compound & symmetry & system & experiment & method & remark & result \\
\hline
Si5C3Ge2 & R3m & - & - & TPSS & doubtful: it includes the strain energy of another functional's geometry & formation energy per atom 0.06 eV/atom \\
Ga5P2As2Sb & R3m & - & - & DFT (PBE) & - & V/N 23.7 Å^3/atom \\
MoIn2O6 & P-31m & - & - & vdW-DF-C09 & - & orientationally averaged effective hole mass (harmonic average) 1.020 m_e \\
Ga2InP3 & I-4m2 & +2.25% biaxial strain in the (110) plane & - & PET-OMat-S (machine-learned potential) & - & V/N 23.2 Å^3/atom \\
NiCoSi4 & R-3m & +1% uniaxial strain along [11-20] & - & DFT-LDA & - & average DOS within approximately ±0.4 eV of the Fermi level 0.214 states/eV per atom \\
PbS2O5 & P21/c & +3% biaxial strain in the (001) plane, other dimensions held & - & TPSS & doubtful & CBM effective mass 1.56 m_e \\
W3ZrGeSi7 & I4mm & on the lattice of W3MoGeSi7 & - & DFT (PBE) & - & average distance from each atom to its closest neighbor 2.611 Å; average nearest-neighbor distance at the 10-coordinate Zr site 2.661 Å \\
MgZnO2 & P3m1 & - & Mg0.5Zn0.5O (alloy): band gap 4.5 eV (film, metastable solid solution) & HSE06@PBE & - & computed band-gap energy 3.46 eV \\
FeAuOS & Cmme & - & - & r2SCAN meta-GGA & - & magnetization M 0.00 μB/atom \\
ReVS4 & - & atomically thin sheet, +4.5% uniaxial strain along a shortest lattice vector & - & optB88-vdW & - & total energy per atom referenced to zero strain 20.32 meV per atom; 2D uniaxial stress σ (positive in tension) 4.814 N/m \\
Co3Zr3Ge2Si & P-6 & - & - & SevenNet-0 (machine-learned potential) & - & GH 49.83 GPa; aggregate Young's modulus Y (VRH) 135.0 GPa; elastic constant C11 205.3 GPa; elastic constant C12 117.2 GPa; elastic constant C13 136.6 GPa; elastic constant C33 201.6 GPa \\
Al2Ta & Fm-3m & on the lattice of MoAl2 & - & r2SCAN meta-GGA & - & computed band-gap energy 0.00 eV \\
AlCu4Si & P-6m2 & - & - & DFT (PBE) & - & theoretical density 6.667 g/cm3; average distance from each atom to its closest neighbor 2.452 Å; lattice parameter along the a axis 4.151 Å; c-axis length 5.161 Å; Cu-site bond distance averaged over the first neighbor shell 2.660 Å \\
NaPSeTe & R3m & - & - & DFT (PBE) & doubtful & orientationally averaged effective hole mass (harmonic average) 0.730 m_e \\
ordered Mg0.5Zn0.5S & P4/mmm & on the lattice of MgZnSe2 & - & DFT (PBE) & doubtful & average DOS within approximately ±0.2 eV of the Fermi level 0.056 states/eV per atom \\
Ag2AuSn & P3m1 & - & - & vdW-DF-cx & - & average DOS within approximately ±0.2 eV of the Fermi level 0.293 states/eV per atom; Fermi-surface average of vF 11.62 10⁵ m/s \\